First-principles data

BaPt<sub>2</sub>Si<sub>2</sub> (space group #15) was studied in DFT-r2SCAN (remark: metallic, and in good metals electrons carry most of the heat), where its ratio of bulk to shear moduli (K/G) equals 2.77, its v<sub>l</sub> equals 4.29 km s⁻¹, its shear wave velocity equals 2.12 km s⁻¹, its v<sub>m</sub> equals 2.37 km s⁻¹, its θ<sub>Debye</sub> equals 254 K and its amorphous limit of the lattice thermal conductivity equals 0.61 W/(m·K). Within DFT-r2SCAN, CaIrIn<sub>5</sub> (space group #123) (remark: metallic, and in good metals electrons carry most of the heat) is found to have a ratio of bulk to shear moduli (K/G) of 1.90, a v<sub>l</sub> of 3.75 km s⁻¹, a shear wave velocity of 2.08 km s⁻¹, a v<sub>m</sub> of 2.32 km s⁻¹, a θ<sub>Debye</sub> of 242 K and an amorphous limit of the lattice thermal conductivity of 0.54 W/(m·K). Ti<sub>2</sub>IrAl (space group #216) was studied in DFT-r2SCAN (remark: metallic, and in good metals electrons carry most of the heat), where its ratio of bulk to shear moduli (K/G) equals 2.23, its v<sub>l</sub> equals 5.75 km s⁻¹, its shear wave velocity equals 3.05 km s⁻¹, its v<sub>m</sub> equals 3.41 km s⁻¹, its θ<sub>Debye</sub> equals 411 K and its amorphous limit of the lattice thermal conductivity equals 1.1 W/(m·K). Within DFT-r2SCAN, V<sub>5</sub>W<sub>2</sub>Cr (space group #139) (remark: metallic, and in good metals electrons carry most of the heat) is found to have a ratio of bulk to shear moduli (K/G) of 3.24, a v<sub>l</sub> of 5.36 km s⁻¹, a shear wave velocity of 2.51 km s⁻¹, a v<sub>m</sub> of 2.82 km s⁻¹, a θ<sub>Debye</sub> of 351 K and an amorphous limit of the lattice thermal conductivity of 1.0 W/(m·K). La<sub>3</sub>Ti<sub>2</sub>TaO<sub>11</sub> (space group #26) was studied in DFT-r2SCAN, where its ratio of bulk to shear moduli (K/G) equals 2.00, its v<sub>l</sub> equals 6.01 km s⁻¹, its shear wave velocity equals 3.29 km s⁻¹, its v<sub>m</sub> equals 3.67 km s⁻¹, its θ<sub>Debye</sub> equals 464 K and its amorphous limit of the lattice thermal conductivity equals 1.3 W/(m·K). Within DFT-r2SCAN, Ag6Au2Sb (space group Immm) (remark: metallic, and in good metals electrons carry most of the heat) is found to have a ratio of bulk to shear moduli (K/G) of 4.58, a v<sub>l</sub> of 3.35 km s⁻¹, a shear wave velocity of 1.38 km s⁻¹, a v<sub>m</sub> of 1.56 km s⁻¹, a θ<sub>Debye</sub> of 176 K and an amorphous limit of the lattice thermal conductivity of 0.49 W/(m·K). Co2Si(P2O7)2 (space group C2/c) was studied in r2SCAN+U, where its ratio of bulk to shear moduli (K/G) equals 1.54, its v<sub>l</sub> equals 6.48 km s⁻¹, its shear wave velocity equals 3.82 km s⁻¹, its v<sub>m</sub> equals 4.23 km s⁻¹, its θ<sub>Debye</sub> equals 551 K and its amorphous limit of the lattice thermal conductivity equals 1.5 W/(m·K). Within DFT-r2SCAN, Zn<sub>2</sub>Pd<sub>3</sub>O<sub>8</sub> (space group #12) is found to have a ratio of bulk to shear moduli (K/G) of 4.88, a v<sub>l</sub> of 5.35 km s⁻¹, a shear wave velocity of 2.15 km s⁻¹, a v<sub>m</sub> of 2.43 km s⁻¹, a θ<sub>Debye</sub> of 323 K and an amorphous limit of the lattice thermal conductivity of 1.1 W/(m·K). Ni<sub>2</sub>IrSn (space group #123) was studied in DFT-r2SCAN (remark: metallic, and in good metals electrons carry most of the heat), where its ratio of bulk to shear moduli (K/G) equals 2.15, its v<sub>l</sub> equals 5.12 km s⁻¹, its shear wave velocity equals 2.74 km s⁻¹, its v<sub>m</sub> equals 3.06 km s⁻¹, its θ<sub>Debye</sub> equals 381 K and its amorphous limit of the lattice thermal conductivity equals 1.0 W/(m·K). Na<sub>2</sub>MgCl<sub>4</sub> (space group #55) was studied in DFT-r2SCAN, where its ratio of bulk to shear moduli (K/G) equals 2.03, its v<sub>l</sub> equals 4.68 km s⁻¹, its shear wave velocity equals 2.55 km s⁻¹, its v<sub>m</sub> equals 2.85 km s⁻¹, its θ<sub>Debye</sub> equals 302 K and its amorphous limit of the lattice thermal conductivity equals 0.69 W/(m·K). Within DFT-r2SCAN, Pd<sub>2</sub>O<sub>2</sub>F<sub>3</sub> (space group #15) (remark: metallic, and in good metals electrons carry most of the heat) is found to have a ratio of bulk to shear moduli (K/G) of 2.65, a v<sub>l</sub> of 5.28 km s⁻¹, a shear wave velocity of 2.65 km s⁻¹, a v<sub>m</sub> of 2.97 km s⁻¹, a θ<sub>Debye</sub> of 393 K and an amorphous limit of the lattice thermal conductivity of 1.2 W/(m·K). Within DFT-r2SCAN, Cu<sub>9</sub>Al<sub>4</sub> (space group #215) (remark: metallic, and in good metals electrons carry most of the heat) is found to have a ratio of bulk to shear moduli (K/G) of 1.85, a v<sub>l</sub> of 6.01 km s⁻¹, a shear wave velocity of 3.37 km s⁻¹, a v<sub>m</sub> of 3.75 km s⁻¹, a θ<sub>Debye</sub> of 483 K and an amorphous limit of the lattice thermal conductivity of 1.3 W/(m·K).